DFT results

We ran HSE06 on r2SCAN geometries on an O atom (bonded to 2 Ga; 2.90 Å from the defect) at an O vacancy holding one H (charge +1; as H on metal; the missing O was bonded to 2 In and 1 Zn; nearest metals Zn at 1.9 Å, In at 2.1 Å, In at 2.3 Å, Ga at 3.2 Å and Ga at 3.3 Å) in amorphous InGaZnO4 quenched at 270 K/ps (remark: such values missed their lab check; a learned potential made the glass) and found that its ¹⁷O quadrupole coupling constant (C_Q) is 4.89 MHz. When an O atom (bonded to 3 In and 1 Ga; 3.41 Å from the defect) at interstitial H (charge -1; as H on metal; nearest metals Zn at 1.7 Å, In at 1.8 Å, Ga at 2.8 Å, In at 3.2 Å and Zn at 3.2 Å) in amorphous InGaZnO_x (In/Ga/Zn molar ratio 1/3/2) is calculated with LAK on r2SCAN geometries (remark: such values missed their lab check; a learned potential made the glass; the structure isn't a minimum in HSE06; usually not the lowest form at this charge), the ¹⁷O quadrupole coupling constant (C_Q) is -2.02 MHz. We ran HSE06 on r2SCAN geometries on an O atom (neighbours Zn at 1.86 Å (which has 4 O), Zn at 1.90 Å (4 O), Zn at 1.92 Å (4 O); 3.65 Å from the defect) at interstitial H (charge -1; as H on metal; nearest metals Zn at 1.7 Å, Zn at 1.7 Å, Zn at 2.5 Å, Zn at 2.7 Å and Zn at 2.8 Å) in amorphous In-Zn oxide (In:Zn = 1:3) (remark: such values missed their lab check; a learned potential made the glass; usually not the lowest form at this charge) and found that its ¹⁷O quadrupole coupling constant (C_Q) is 5.02 MHz and its electric field gradient asymmetry parameter is 0.22. We ran r²SCAN on an O atom (bonded to 3 In and 1 Zn; 3.03 Å from the defect) (the lower in coupling of 2 such) at interstitial H (charge -1; as H on metal; nearest metals Zn at 1.7 Å, In at 1.8 Å, Zn at 3.0 Å, In at 3.2 Å and In at 3.3 Å) in a-In-Zn-O (cation ratio In:Zn = 2:1) (remark: such values missed their lab check; a learned potential made the glass; usually not the lowest form at this charge) and found that its ¹⁷O quadrupole coupling constant (C_Q) is 2.72 MHz and its electric field gradient asymmetry parameter is 0.87. When an O atom (bonded to 2 In, 1 Ga and 1 Zn at 1.92 to 2.29 Å) in amorphous In-Ga-Zn oxide (In:Ga:Zn = 4:2:3) (defect-free, quenched sample 5) is calculated with LAK on r2SCAN geometries (remark: such values missed their lab check; a learned potential made the glass), the ¹⁷O quadrupole coupling constant (C_Q) is 3.52 MHz. We ran r²SCAN on an O atom (bonded to 3 In and 1 Ga; 3.79 Å from the defect) at an O vacancy (charge +2; the missing O was bonded to 2 In and 2 Ga; nearest metals Ga at 2.2 Å, In at 2.3 Å, In at 2.5 Å, Ga at 2.8 Å and Zn at 3.3 Å) in amorphous InGaZnO_x (In/Ga/Zn molar ratio 4/1/1) (remark: such values missed their lab check; a learned potential made the glass; includes a lasting rearrangement of the glass) and found that its ¹⁷O quadrupole coupling constant (C_Q) is -2.19 MHz and its electric field gradient asymmetry parameter is 0.70. When an O atom (bonded to 2 Ga and 2 Zn; 2.82 Å from the defect) at an O vacancy holding one H (charge +1; as H on metal; the missing O was bonded to 1 In and 2 Ga; nearest metals In at 1.9 Å, Ga at 2.4 Å, Ga at 2.7 Å, Zn at 3.2 Å and Zn at 3.3 Å) in amorphous InGaZnO_x (In/Ga/Zn molar ratio 2/1/1) is calculated with HSE06 on r2SCAN geometries (remark: such values missed their lab check; a learned potential made the glass; the sign means little, as η is near 1), the ¹⁷O quadrupole coupling constant (C_Q) is 3.19 MHz. When an O atom (bonded to 1 In and 3 Zn; 3.24 Å from the defect) at an O vacancy (charge +2; the missing O was bonded to 1 Ga and 2 Zn; nearest metals Zn at 2.4 Å, Zn at 2.5 Å, Ga at 3.0 Å, Zn at 3.6 Å and Zn at 3.6 Å) in amorphous InGaZnO_x (In/Ga/Zn molar ratio 1/1/2) is calculated with LAK on r2SCAN geometries (remark: such values missed their lab check; a learned potential made the glass), the ¹⁷O quadrupole coupling constant (C_Q) is 1.45 MHz. We ran r²SCAN on an O atom (bonded to 2 In, 1 Ga and 1 Zn at 2.03 to 2.21 Å) in amorphous InGaZnO_x (In/Ga/Zn molar ratio 1/4/1) (sample 2, generated by quenching, no defect introduced) (remark: such values missed their lab check; a learned potential made the glass) and found that its ¹⁷O quadrupole coupling constant (C_Q) is -3.52 MHz and its electric field gradient asymmetry parameter is 0.58. When an O atom (bonded to 4 Zn; 2.96 Å from the defect) at an O vacancy holding two H (charge 0; as two H on metals; the missing O was bonded to 1 In and 3 Zn; nearest metals Zn at 2.0 Å, Zn at 2.1 Å, In at 2.4 Å, Zn at 2.6 Å and Zn at 2.6 Å) in a-In-Zn-O (cation ratio In:Zn = 1:5) is calculated with HSE06 on r2SCAN geometries (remark: such values missed their lab check; a learned potential made the glass), the ¹⁷O quadrupole coupling constant (C_Q) is 2.33 MHz. When an O atom (bonded to 4 In; 3.40 Å from the defect) at an O vacancy holding one H (charge +1; as H on metal; the missing O was bonded to 4 In; nearest metals In at 2.2 Å, In at 2.3 Å, In at 2.5 Å, In at 2.7 Å and Zn at 2.9 Å) in amorphous In-Zn oxide (In:Zn = 5:1) is calculated with LAK on r2SCAN geometries (remark: such values missed their lab check; a learned potential made the glass; the sign means little, as η is near 1), the ¹⁷O quadrupole coupling constant (C_Q) is -2.79 MHz. When an O atom (bonded to 2 In and 1 Ga; to 1 In, 1 Ga and 1 Zn without the defect; 2.64 Å from the defect) at interstitial H (charge -1; as H on metal; nearest metals Zn at 1.7 Å, In at 1.9 Å, Ga at 2.4 Å, Zn at 3.2 Å and In at 3.3 Å) in amorphous In-Ga-Zn oxide (In:Ga:Zn = 3:1:2) is calculated with LAK on r2SCAN geometries (remark: such values missed their lab check; a learned potential made the glass; usually not the lowest form at this charge), the ¹⁷O quadrupole coupling constant (C_Q) is 4.65 MHz. We ran r²SCAN on an O atom (bonded to 2 Ga and 1 Zn; 3.69 Å from the defect) at an O vacancy holding two H (charge +2; as one H on metal and a hydroxyl; the missing O was bonded to 2 Ga and 2 Zn; nearest metals Ga at 1.8 Å, Zn at 2.6 Å, Zn at 2.9 Å, Ga at 3.0 Å and Zn at 3.1 Å) in a-Ga-Zn-O (cation ratio Ga:Zn = 1:1) (remark: such values missed their lab check; a learned potential made the glass) and found that its ¹⁷O quadrupole coupling constant (C_Q) is 6.61 MHz and its electric field gradient asymmetry parameter is 0.36. We ran LAK on r2SCAN geometries on an O atom (bonded to 2 In and 1 Zn; 3.70 Å from the defect) at interstitial H (charge -1; as H on metal; nearest metals Zn at 1.7 Å, Zn at 1.8 Å, In at 2.8 Å, Zn at 2.9 Å and Zn at 3.1 Å) in amorphous In-Zn oxide (In:Zn = 1:1) (remark: such values missed their lab check; a learned potential made the glass; usually not the lowest form at this charge) and found that its ¹⁷O quadrupole coupling constant (C_Q) is 4.30 MHz. We ran LAK on r2SCAN geometries on an O atom (bonded to 3 In and 1 Ga; 3.33 Å from the defect) at interstitial H (charge +1; as a hydroxyl; nearest metals Ga at 2.4 Å, Ga at 2.7 Å, In at 2.7 Å, Zn at 2.8 Å and Ga at 2.9 Å) in amorphous InGaZnO_x (In/Ga/Zn molar ratio 2/3/1) (remark: such values missed their lab check; a learned potential made the glass) and found that its ¹⁷O quadrupole coupling constant (C_Q) is -1.86 MHz. When an O atom (bonded to 2 In and 2 Zn at 1.97 to 2.18 Å) in amorphous InGaZnO_x (In/Ga/Zn molar ratio 5/1/3) (sample 2, generated by quenching, no defect introduced) is calculated with r2SCAN with semicore states (remark: such values missed their lab check; a learned potential made the glass), the ¹⁷O quadrupole coupling constant (C_Q) is 2.45 MHz. We ran LAK on r2SCAN geometries on an O atom (bonded to 1 In and 2 Ga; 2.95 Å from the defect) at an O vacancy holding one H (charge -1; as H on metal; the missing O was bonded to 3 In and 1 Ga; nearest metals Ga at 2.3 Å, In at 2.3 Å, In at 2.4 Å, In at 2.5 Å and Zn at 3.1 Å) in amorphous InGaZnO_x (In/Ga/Zn molar ratio 1/2/1) (remark: such values missed their lab check; a learned potential made the glass; it may ionize in a larger cell; metals trap two of the electrons, and in HSE06 such forms are almost never as stable as charge +1; includes a lasting rearrangement of the glass) and found that its ¹⁷O quadrupole coupling constant (C_Q) is 4.75 MHz. We ran r²SCAN on an O atom (bonded to 1 In and 3 Zn; 2.90 Å from the defect) at an O vacancy (charge +2; the missing O was bonded to 1 In and 2 Zn; nearest metals In at 2.3 Å, Zn at 2.6 Å, Zn at 2.9 Å, Zn at 2.9 Å and Zn at 3.1 Å) in amorphous InGaZnO_x (In/Ga/Zn molar ratio 1/3/6) (remark: such values missed their lab check; a learned potential made the glass) and found that its ¹⁷O quadrupole coupling constant (C_Q) is -1.44 MHz and its electric field gradient asymmetry parameter is 0.43. When an O atom (bonded to 2 Ga and 2 Zn; 3.07 Å from the defect) at interstitial H (charge -1; as H on metal; nearest metals Ga at 1.6 Å, Zn at 1.8 Å, Ga at 2.9 Å, Ga at 3.2 Å and Zn at 3.2 Å) in amorphous Ga-Zn oxide (Ga:Zn = 2:1) is calculated with HSE06 on r2SCAN geometries (remark: such values missed their lab check; a learned potential made the glass; usually not the lowest form at this charge; includes a lasting rearrangement of the glass), the ¹⁷O quadrupole coupling constant (C_Q) is 3.30 MHz. We ran r²SCAN on an O atom (bonded to 3 In and 1 Ga; 3.97 Å from the defect) at interstitial H (charge -1; as a hydroxyl; nearest metals Ga at 2.5 Å, In at 2.7 Å, Ga at 2.8 Å, In at 3.1 Å and Ga at 3.3 Å) in a-In-Ga-O (cation ratio In:Ga = 1:1) (remark: such values missed their lab check; a learned potential made the glass; it may ionize in a larger cell; metals trap two of the electrons, and in HSE06 such forms are almost never as stable as charge +1; includes a lasting rearrangement of the glass; the sign means little, as η is near 1) and found that its ¹⁷O quadrupole coupling constant (C_Q) is 3.01 MHz and its electric field gradient asymmetry parameter is 1. We ran r²SCAN on an O atom (bonded to 2 In and 1 Ga; 3.20 Å from the defect) at an O vacancy (charge +2; the missing O was bonded to 3 In; nearest metals In at 2.3 Å, In at 2.4 Å, In at 2.5 Å, In at 2.8 Å and Ga at 3.7 Å) in a-In-Ga-O (cation ratio In:Ga = 3:1) (remark: such values missed their lab check; a learned potential made the glass) and found that its ¹⁷O quadrupole coupling constant (C_Q) is 5.08 MHz and its electric field gradient asymmetry parameter is 0.38. We ran HSE06 on r2SCAN geometries on an O atom (bonded to 2 In and 1 Zn at 1.92 to 2.08 Å) in amorphous InGaZnO_x (In/Ga/Zn molar ratio 2/1/3) (sample 2, generated by quenching, no defect introduced) (remark: such values missed their lab check; a learned potential made the glass) and found that its ¹⁷O quadrupole coupling constant (C_Q) is 5.34 MHz. When an O atom (of a hydroxyl; neighbours Zn at 2.01 Å (which has 4 O), Zn at 2.12 Å (4 O), In at 2.14 Å (5 O); H at 1.011 Å; 1.01 Å from the defect) at interstitial H (charge +1; as a hydroxyl; nearest metals Zn at 2.3 Å, Zn at 2.4 Å, Zn at 2.4 Å, In at 2.5 Å and Zn at 2.6 Å) in amorphous InGaZnO_x (In/Ga/Zn molar ratio 1/1/4) is calculated with r²SCAN (remark: such values missed their lab check; a learned potential made the glass; includes a lasting rearrangement of the glass), the ¹⁷O quadrupole coupling constant (C_Q) is 3.99 MHz and the electric field gradient asymmetry parameter is 0.59. When an O atom (bonded to 3 In and 1 Ga; 3.91 Å from the defect) at interstitial H (charge +1; as a hydroxyl; nearest metals In at 2.3 Å, Ga at 2.6 Å, In at 2.6 Å, In at 2.7 Å and Ga at 2.9 Å) in amorphous InGaZnO_x (In/Ga/Zn molar ratio 2/2/1) is calculated with HSE06 on r2SCAN geometries (remark: such values missed their lab check; a learned potential made the glass), the ¹⁷O quadrupole coupling constant (C_Q) is -1.45 MHz.